Calculated properties

Calculations on Sr₄EuCl₁₀ [I4/mmm, no. 139] with r2SCAN + SOC yield a magnetic anisotropy constant of -0.051 MJ/m³ and a magnetic anisotropy energy of -0.13 meV per magnetic atom.
Calculations on Ba₄MnSb₃O₁₂ [Im-3m, no. 229] (T/K = 300) with r2SCAN+U yield a four phonon percent of heat carrying phonons scattering of 9.
With r2SCAN with HSE06 band edges, we obtain for Ga-site Co (CoGa) in Ag₂GaBO₄ [I-4, no. 82] (chemical potentials set by the host's decomposition products) (remark: further charges may be stable) a formation energy with Fermi level at valence band top (charge +2) of 0.33 eV, a formation energy with Fermi level at valence band top (charge +1) of -0.36 eV and a formation energy with Fermi level at valence band top (charge 0) of 0.60 eV.
Calculations on Mo₂Pt₉Cu [P4/mmm, no. 123] with r2SCAN + SOC yield a magnetic anisotropy constant of -1.05 MJ/m³ and a magnetic anisotropy energy of -0.59 meV per magnetic atom.
With r2SCAN + SOC, we obtain for Li₂ReO₃ [R-3c, no. 167] an orbital moments (spins along c, Re) of -0.105 μB and an orbital moments (spins along a, Re) of -0.127 μB.
With GW (G0W0@HSE06), we obtain for TiFeCoGa [F-43m, no. 216] a computed band gap of 0.62 eV.
Calculations on interstitial O in KNb3O8 [Cmcm] with r2SCAN with HSE06 band edges yield a unpaired electrons (charge +2) of 0.00.
With r2SCAN with HSE06 band edges, we obtain for Ta-site W (WTa) in T-YTaO₄ (at the chemical potential limit most favorable to the defect) a formation energy with Fermi level in mid gap of -0.65 eV.